With HSE06 hybrid DFT, we obtain for F incorporated on the O sublattice next to Y incorporated on the Hf sublattice in ferroelectric orthorhombic hafnia (charge +1, spin 1/2, on the O site with 3 Hf at a mean 2.10 Å, about C1 symmetry, nucleus: Hf with 7 O at 2.09 to 2.23 Å, 2.12 Å from the atom with the most spin) (remark: the electron may be partly the host's own; the isotropic part lacks core polarization) a ¹⁷⁷Hf Fermi contact hyperfine interaction of -18.8 MHz and a ¹⁷⁷Hf dipolar HFC A_dip (A∥ = A_iso + 2A_dip) of -0.66 MHz.